Calculations on the etch step (*NH)(*O)SiF2 + HCl(g) → (*NH)SiClF2 + *OH (HCl breaking the Si-O back bond; once the site has reacted with 1 HF) on amorphous Si2N2O with 1.7 NH2, 3.4 OH and 3.4 NH per nm² (at the Si that starts bonded to F at 1.58, F at 1.60, O at 1.62 and N at 1.68 Å, whose 1.62 Å bond breaks, 1.18 nm² cell) with r2SCAN+rVV10 (remark: one patch of a glass that a learned potential made; one site of one small amorphous model; the surface is metastable, as it has a lower form) yield a highest occupied level of the slab (before the step, relative to vacuum) of -5.51 eV and a lowest unoccupied level of the slab (before the step, relative to vacuum) of -1.11 eV. Calculations on the etch step (*Ge)2GeCl2 + HF(g) → (*Ge)GeCl2F + *GeH (HF breaking the Ge-Ge back bond; once the site has reacted with 1 Cl2) on Ge(100)-2×1 with the dangling bond of every dimer atom saturated by one Cl (1.28 nm² supercell) with r2SCAN+rVV10 (remark: includes the strain of a crowded layer; its k-points omit Γ, so the gap may be too wide) yield a highest occupied level of the slab (before the step, relative to vacuum) of -6.42 eV and a lowest unoccupied level of the slab (before the step, relative to vacuum) of -5.13 eV.